Formula  Symmetry  Theory  Result
monoclinic NpO$_{8}$P$_{2}$Rb  C2/m  r2SCAN  effective DOS N$_{v}$ (T = 300 K) 4.4e+20 cm⁻³; ΔE to next VB (same spin) 0.30 eV; energy offset to the valence-band maximum of the other spin channel 0.69 eV
tetragonal Ru-Rh-Pt compound RuRh$_{3}$Pt$_{12}$  P4/mmm  r2SCAN  DOS at the Fermi level 1.57 per eV per atom
Mn2CoInC  P4/mmm  r2SCAN  Mn 3d PDOS at E$_{F}$ (states/eV/Mn atom) 0.33; Co 3d PDOS at E$_{F}$ (states/eV/Co atom) 0.66; In 5s PDOS at E$_{F}$ (states/eV/In atom) 0.044; In 5p PDOS at E$_{F}$ (states/eV/In atom) 0.13; C 2p PDOS at E$_{F}$ (states/eV/C atom) 0.24
tetragonal strontium cobalt phosphide (SrCoP)  P4/nmm  r²SCAN+rVV10  spontaneous magnetization 0.096 T; spin polarization P at the Fermi energy 35 %
tetragonal Fe-Rh-Ir compound Fe$_{2}$Rh$_{5}$Ir  I4/mmm  r2SCAN  Fe 3d PDOS at E$_{F}$ (states/eV/Fe atom) 0.56; Rh 4d PDOS at E$_{F}$ (states/eV/Rh atom) 0.82; Ir 5d PDOS at E$_{F}$ (states/eV/Ir atom) 0.93
LiCuThS3  Cmcm  r2SCAN  density-of-states mass of conduction electrons 1.5 m0; conduction-band effective DOS at 300 K 4.8e+19 cm⁻³; gap to the next-higher conduction band 0.00 eV; hole effective mass 1.5 m0; valence band DOS mass 2.3 m0; effective DOS N$_{v}$ (T = 300 K) 8.5e+19 cm⁻³
tetragonal Br$_{2}$I$_{3}$Li$_{2}$Na$_{3}$  I4/mmm  r²SCAN+rVV10  E above hull 37 meV atom⁻¹; cohesion energy 2.94 eV per atom; theoretical density 3.50 g/cm3; ΔH$_{f}$ (incl. SOC) -1.531 eV per atom
monoclinic barium tin phosphide (Ba$_{3}$SnP$_{3}$)  P2$_{1}$/c  r²SCAN+SOC  VB spin splitting 0.00 meV; spin-splitting parameter α of the valence band 0.00 eV Å; conduction-band spin splitting Δ$_{c}$ 0.00 meV; conduction-band spin-splitting coefficient α 0.00 eV Å
monoclinic Zr-Sn compound Zr$_{20}$Sn$_{13}$  P2/m  r2SCAN  heat of formation -0.64 eV per atom
triclinic C$_{12}$H$_{9}$Cl$_{4}$N$_{2}$O$_{2}$  P$\bar{1}$  r²SCAN+rVV10  heat of formation -0.19 eV per atom
trigonal Sr-Mg-Au-Al compound SrMgAu$_{2}$Al$_{2}$  P$\bar{3}$m1  r2SCAN  CIE 1976 lightness 79; CIE a* 9; CIELAB b* (+ yellow, − blue) 4; CIE 1976 a,b chroma 10
monoclinic sodium manganese iodide (NaMnI$_{3}$)  P2$_{1}$/m  r²SCAN+U+rVV10 shifted to the HSE06 gap  static refractive index n(0) 2.04; ε$_{∞}$ 4.17; index of refraction at 589 nm 2.12; optical birefringence (λ → ∞) 0.045; birefringence Δn at 589 nm 0.054; constringence 20
rhombohedral manganese hafnium chloride (MnHfCl$_{6}$)  R$\bar{3}$  r²SCAN+U+rVV10 shifted to the HSE06 gap  static refractive index n(0) 1.94; ε$_{∞}$ 3.78; index of refraction at 589 nm 2.00; optical birefringence (λ → ∞) 0.013; birefringence Δn at 589 nm 0.017; constringence 26
tetragonal Ti-Co-Au compound Ti$_{2}$Co$_{2}$Au  P4/mbm  r2SCAN  Ti 3d orbital occupancy per atom 3.0; band center ε_3d − E$_{F}$ of occupied Ti states -2.04 eV; Co 3d orbital occupancy per atom 7.9; band center ε_3d − E$_{F}$ of occupied Co states -1.86 eV; Au 5d orbital occupancy per atom 9.6; band center ε_5d − E$_{F}$ of occupied Au states -5.21 eV
La3C2I3  C2221  r²SCAN+rVV10  average atomic basin volume of lanthanum from Bader analysis 23.2 Å^3; average atomic basin volume of carbon from Bader analysis 16.1 Å^3; average atomic basin volume of iodine from Bader analysis 45.0 Å^3
ZnCr2O(PO4)2  Pnma  r²SCAN+U shifted to the HSE06 gap  E$_{onset}$ (direct absorption, α = 1/μm) 4.37 eV; calculated absorption threshold measured from the band-gap energy 0.43 eV; E$_{onset}$ (direct absorption, α = 10/μm) 4.77 eV; α$_{dir}$(589 nm) 0.00 per μm; maximum theoretical PV efficiency for a 0.5-micrometer-thick absorber (direct absorption only) 0.0 %